r2SCAN+rVV10 gives a 3-atom Sn cluster on Pt(111) (lowest flat-lying form) (remark: the program warned about an electronic state) a d_min(Sn-Sn) in the cluster of 3.59 Å, a nearest-neighbor distance to a surface Pt atom of 2.60 Å, a cluster net charge from Bader analysis of 2.25 e, a Hirshfeld net spin population N↑ − N↓ of the cluster of 0.0 μ_B and a cluster–support adhesion energy, E_adh (gas-phase cluster fixed in the adsorbed geometry as reference, positive for binding) of 13.24 eV.